Simulation summary

With RPBE//r2SCAN+rVV10, we obtain for a neutral Te atom on As's site in clean GaAs(001)-c(4×4)β (1.28 nm² cell) (remark: r2SCAN+rVV10 missed its lab check; may include the trapping of the dopant's carrier) an E$_{seg}$(8→1) (negative = favourable) of -0.51 eV, a segregation energy from the eighth atomic layer to the second atomic layer (a fourfold site next to two anions) (negative if favourable) of -0.31 eV, a segregation energy from the eighth atomic layer to the second atomic layer (a threefold site next to one anion) (negative if favourable) of -0.89 eV, a segregation energy to the fourth atomic layer, referenced to the eighth layer (negative if favorable) of -0.37 eV and a segregation energy E(L6) − E(L8) of -0.12 eV.